DFT results

Compound & Space group & Case & Functional & Remark & Result \\
\hline
Ta$_{4}$Mo$_{3}$ intermetallic & R3m, no. 160 & (11$\bar{2}$0) surface, 11.3 Å slab & DFT-HSE06 & doubtful: it includes the strain energy of another functional's geometry & specific surface energy 2.87 J/m² \\
La$_{2}$YSb$_{2}$ (lanthanum yttrium antimonide) & P4/mbm, no. 127 & - & revTPSS & - & mean density of states in a window of roughly ±0.4 eV centred on E$_{F}$ 0.898 states/eV per atom \\
KHSe$_{3}$ & P$\bar{1}$, no. 2 & (0 0 1) surface, 12.6 Å slab & HSEsol & - & computed E$_{g}$ (direct) 1.943 eV \\
Pd$_{7}$CuP$_{2}$ (palladium copper phosphide) & I4/mmm, no. 139 & (1 0 0) surface, 7.8 Å slab & BEEF-vdW & - & work function 4.90 eV \\
ScAlN$_{2}$ (scandium aluminum nitride) & - & (001) film, approx. thickness: 8 Å, orientation: {100} (parent cubic basis), substitution: Ga for outermost Sc & HLE17 & - & ionization potential 5.91 eV \\
Fe$_{6}$Co$_{5}$Ni intermetallic & - & (10-10) film, approx. thickness: 10 Å, orientation: {211} (parent cubic basis), substitution: Mo for outermost Fe & BEEF-vdW & doubtful: the cells may differ in a second way, such as a distortion that only some of them made, so their differences needn't come from the stated change & mean density of states in a window of roughly ±0.2 eV centred on E$_{F}$ 0.929 states/eV per atom; spin polarization around the Fermi energy -37.11 % \\
Lu$_{2}$PbCl$_{2}$ (lutetium lead chloride) & R$\bar{3}$m, no. 166 & sheet, 3-layer & r2SCAN+D3(BJ) & - & mean density of states in a window of roughly ±0.2 eV centred on E$_{F}$ 0.117 states/eV per atom \\
Y$_{4}$Al$_{4}$O$_{11}$ (yttrium aluminum oxide) & Pm, no. 6 & La dopant on an Y site (site 1 of 4), substituted fraction x = 1/8 & DFT-r2SCAN & - & unit cell dimension a 5.213 Å; length of lattice vector b 7.374 Å; c lattice constant 5.315 Å; avg. dopant–NN distance (8 neighbors) 2.514 Å; volumetric strain based on volume per atom 0.962 % \\
Y2Co2Sn & P2/m & - & DFT-r2SCAN & - & magnetic moment 0.41 μB/atom \\
CaAl$_{2}$Se$_{4}$ (calcium aluminum selenide) & - & (100) film, around 7 Å in thickness, indices relative to the ordered structure's axes, outermost Se exchanged for Te & DFT-PBEsol & - & ionization potential 5.88 eV \\
WRh4Pt4 & I4/mmm & (001) surface, 3.9 Å film & DFT-r2SCAN & - & work function 5.39 eV \\
Fe7Ir & P4/mmm & Ru substituting for Ir, 1 in 4 & DFT-r2SCAN & - & mean density of states in a window of roughly ±0.4 eV centred on E$_{F}$ 0.704 states/eV per atom; spin polarization around the Fermi energy -40.35 %; net magnetic moment of the simulation cell (spin only) 79.31 μB; maximum spin magnetic moment on a single atom 2.901 μB \\
HfZr$_{2}$TiO$_{8}$ (hafnium zirconium titanium oxide) & C222, no. 21 & - & SevenNet-l3i5 (machine-learned potential) & - & enthalpy of formation -3.30 eV atom⁻¹ \\
CsInVCl6 & P312 & (11-20) surface, 13.0 Å film & DFT-r2SCAN & not the ground state & magnetic moment 0.33 μB/atom \\
BaSr$_{2}$In$_{3}$ intermetallic & - & (101) film, approx. thickness: 8 Å, orientation: {310} (parent cubic basis), substitution: Tl for outermost In & TASK & doubtful & work function 2.38 eV \\
Ti$_{2}$Fe$_{3}$Sb$_{2}$ (titanium iron antimonide) & R3m, no. 160 & (11$\bar{2}$0) surface, 10.4 Å slab & TASK & - & ionization potential 3.68 eV \\
MgIn7 & Fm-3m & neutral Mg interstitial, 32-atom cell & DFT-HSE06 & doubtful & mean density of states in a window of roughly ±0.4 eV centred on E$_{F}$ 0.416 states/eV per atom \\
Ni$_{2}$AuCu intermetallic & P4mm, no. 99 & (1 1 0) surface, 7.7 Å slab & DFT-r2SCAN & - & mean density of states in a window of roughly ±0.2 eV centred on E$_{F}$ 0.758 states/eV per atom; spin polarization around the Fermi energy -59.07 %; maximum spin magnetic moment on a single atom 0.742 μB \\
MnSe (manganese selenide) & I$\bar{4}$m2, no. 119 & Cu dopant on a Mn site, substituted fraction x = 1/16 & DFT-r2SCAN & - & net magnetic moment of the simulation cell (spin only) 4 μB; maximum spin magnetic moment on a single atom 4.383 μB \\
Nb2VC2 & C2/m & (001) surface, 16.5 Å film & DFT-HSE06 & - & work function 3.04 eV \\
TaRuP (tantalum ruthenium phosphide) & Pnma, no. 62 & Ir dopant on a Ru site, substituted fraction x = 1/8 & optB88-vdW & doubtful: it includes the strain energy of another functional's geometry & substitution energy 0.18 eV \\
Y$_{2}$ScInN$_{4}$ (yttrium scandium indium nitride) & Pmm2, no. 25 & - & MACE-MPA-0 (machine-learned potential) & - & frequency of the lowest Γ-point optical mode (negative values denote imaginary frequencies) -88.81 cm-1 \\
Bi$_{3}$GaO$_{6}$ (bismuth gallium oxide) & P2$_{1}$/c, no. 14 & - & DFT-r2SCAN & without LO-TO splitting & top zone-centre optical mode 557 cm-1 \\
La$_{2}$Pd$_{3}$AuP$_{4}$ (lanthanum palladium gold phosphide) & C222, no. 21 & Se dopant on a P site (site 2 of 3), substituted fraction x = 1/12 & DFT-HSE06 & - & mean density of states in a window of roughly ±0.4 eV centred on E$_{F}$ 0.296 states/eV per atom \\
Na$_{2}$MnGeO$_{4}$ & Pc, no. 7 & - & DFT-r2SCAN & - & maximum spin magnetic moment on a single atom 4.177 μB \\
Cr$_{2}$GaC MAX phase & - & - & HSE12s & - & mean density of states in a window of roughly ±0.4 eV centred on E$_{F}$ 0.335 states/eV per atom \\
HfNbAu & P4/nmm & - & DFT-HSE06 & doubtful: it includes the strain energy of another functional's geometry & enthalpy of formation -0.37 eV atom⁻¹ \\
TiVMo$_{2}$N$_{4}$ (titanium vanadium molybdenum nitride) & P3m1, no. 156 & (11$\bar{2}$0) surface, 5.6 Å slab & DFT-PBEsol & - & mean density of states in a window of roughly ±0.2 eV centred on E$_{F}$ 0.722 states/eV per atom \\
ScPS$_{4}$ & P$\bar{1}$, no. 2 & - & r2SCAN+D3(BJ) & - & directionally averaged hole effective mass (harmonic mean) 1.233 m_0 \\
K$_{3}$NaH$_{4}$ (potassium sodium hydride) & Pm$\bar{3}$m, no. 221 & - & r2SCAN+D3(BJ) & - & V/N 19.9 Å^3/atom \\
ZnCd$_{5}$O$_{6}$ (zinc cadmium oxide) & P31m, no. 157 & - & DFT-r2SCAN & - & V/N 15.4 Å^3/atom \\
Sc$_{2}$InSe (scandium indium selenide) & P6$_{3}$/mmc, no. 194 & (11$\bar{2}$0) surface, 3.6 Å slab & DFT-PBEsol & - & work function 3.70 eV \\